tetragonal Ca5Au2Cd (I4/mcm, No. 140)
functional: r²SCAN
plasma frequency: 3.15 eV
rms Fermi velocity: 4.10 ×10⁵ m/s
resistivity times mean free path: 21.5 ×10⁻¹⁶ Ω m²
lowest plasma frequency: 2.92 eV
highest plasma frequency: 3.26 eV
resistivity times mean free path along best axis: 20.3 ×10⁻¹⁶ Ω m²

Y3Cu2Au (P-3m1)
functional: r²SCAN
plasma frequency: 4.31 eV
rms Fermi velocity: 5.42 ×10⁵ m/s
resistivity times mean free path: 14.8 ×10⁻¹⁶ Ω m²
lowest plasma frequency: 4.19 eV
highest plasma frequency: 4.37 eV
resistivity times mean free path along best axis: 14.5 ×10⁻¹⁶ Ω m²

trigonal LaGaSn (P3m1, No. 156)
functional: r²SCAN
plasma frequency: 1.04 eV
rms Fermi velocity: 5.65 ×10⁵ m/s
resistivity times mean free path: 270 ×10⁻¹⁶ Ω m²
lowest plasma frequency: 0.85 eV
highest plasma frequency: 1.12 eV
resistivity times mean free path along best axis: 237 ×10⁻¹⁶ Ω m²

cubic HfPdPtIn (F-43m, No. 216)
functional: r²SCAN
plasma frequency: 4.99 eV
rms Fermi velocity: 5.85 ×10⁵ m/s
resistivity times mean free path: 12.0 ×10⁻¹⁶ Ω m²

rhombohedral KUS2 (R-3m, No. 166)
functional: r²SCAN+rVV10
plasma frequency: 0.99 eV
rms Fermi velocity: 3.21 ×10⁵ m/s
resistivity times mean free path: 182 ×10⁻¹⁶ Ω m²
lowest plasma frequency: 0.37 eV
highest plasma frequency: 1.18 eV
resistivity times mean free path along best axis: 128 ×10⁻¹⁶ Ω m²

monoclinic Sr3RhSb3 (C2/m, No. 12)
functional: r²SCAN+rVV10
plasma frequency: 2.19 eV
rms Fermi velocity: 3.54 ×10⁵ m/s
resistivity times mean free path: 40.0 ×10⁻¹⁶ Ω m²
lowest plasma frequency: 0.90 eV
highest plasma frequency: 3.31 eV
resistivity times mean free path along best axis: 19.3 ×10⁻¹⁶ Ω m²

monoclinic Ag2CdSnSe4 (Pm, No. 6)
functional: r²SCAN+rVV10
plasma frequency: 0.35 eV
rms Fermi velocity: 1.88 ×10⁵ m/s
resistivity times mean free path: 830 ×10⁻¹⁶ Ω m²
lowest plasma frequency: 0.28 eV
highest plasma frequency: 0.44 eV
resistivity times mean free path along best axis: 505 ×10⁻¹⁶ Ω m²

Pt3Sn2Sb (Cmcm)
functional: r²SCAN
plasma frequency: 5.58 eV
rms Fermi velocity: 7.56 ×10⁵ m/s
resistivity times mean free path: 13.2 ×10⁻¹⁶ Ω m²
lowest plasma frequency: 5.11 eV
highest plasma frequency: 5.86 eV
resistivity times mean free path along best axis: 11.9 ×10⁻¹⁶ Ω m²

rhombohedral La3Ir7Zn2 (R-3m, No. 166)
functional: r²SCAN
plasma frequency: 1.92 eV
rms Fermi velocity: 2.66 ×10⁵ m/s
resistivity times mean free path: 38.1 ×10⁻¹⁶ Ω m²
lowest plasma frequency: 1.91 eV
highest plasma frequency: 1.92 eV
resistivity times mean free path along best axis: 35.9 ×10⁻¹⁶ Ω m²

orthorhombic VCoAl (Cmcm, No. 63)
functional: r²SCAN
plasma frequency: 3.19 eV
rms Fermi velocity: 3.28 ×10⁵ m/s
resistivity times mean free path: 17.2 ×10⁻¹⁶ Ω m²
lowest plasma frequency: 1.62 eV
highest plasma frequency: 4.23 eV
resistivity times mean free path along best axis: 10.4 ×10⁻¹⁶ Ω m²

orthorhombic AgZn2Al3 (Cmc21, No. 36)
functional: r²SCAN
plasma frequency: 5.65 eV
rms Fermi velocity: 10.1 ×10⁵ m/s
resistivity times mean free path: 16.4 ×10⁻¹⁶ Ω m²
lowest plasma frequency: 4.35 eV
highest plasma frequency: 7.07 eV
resistivity times mean free path along best axis: 11.1 ×10⁻¹⁶ Ω m²

Ag3F2 (I4/mmm)
functional: r²SCAN
plasma frequency: 3.80 eV
rms Fermi velocity: 9.33 ×10⁵ m/s
resistivity times mean free path: 31.9 ×10⁻¹⁶ Ω m²
lowest plasma frequency: 1.58 eV
highest plasma frequency: 4.52 eV
resistivity times mean free path along best axis: 22.9 ×10⁻¹⁶ Ω m²